Computed values

At the PBEsol on HSE06 geometries level, Os_i in elemental silicon (charge 0, spin 1, about Td symmetry, nucleus: Si with 4 Si at 2.35 to 2.36 Å, 4.51 Å from the atom with the most spin, mean of 12 alike) shows a net spin on the atom (in its Voronoi cell) of 0.016 electrons.